With HSE06 hybrid DFT, we obtain for a Ni-on-In substitution (Ni_In) in cubic diindium trioxide (charge 0, spin 1/2, on the In site with 6 O at a mean 2.18 Å, about Ci symmetry, nucleus: In with 6 O at 2.14 to 2.27 Å, 3.3 Å from the atom with the most spin, mean of 2 alike) (remark: the isotropic part lacks core polarization) a ¹¹⁵In HFC tensor principal value closest to zero of -12.7 MHz, an A(¹¹⁵In) principal value (second largest in magnitude) of -14.3 MHz and a largest-magnitude principal value of the ¹¹⁵In hyperfine tensor of -14.6 MHz.
Calculations on a pair made of a W-on-In substitution and an In vacancy defect (W_In–v_In) in indium gallium zinc oxide (InGaZnO4) (P2/m, #10) (Ga and Zn ordered in rows, charge +2, spin 1, on the In site with 6 O at a mean 2.19 Å and the In site with 6 O at a mean 2.19 Å, about C2 symmetry, nucleus: In with 6 O at 2.11 to 2.22 Å, 2.22 Å from the atom with the most spin, mean of 2 alike) with HSE06 hybrid DFT (remark: the isotropic part lacks core polarization) yield a ¹¹⁵In HFC tensor principal value closest to zero of -39.7 MHz, an A(¹¹⁵In) principal value (second largest in magnitude) of -40.7 MHz and a largest-magnitude principal value of the ¹¹⁵In hyperfine tensor of -43.5 MHz.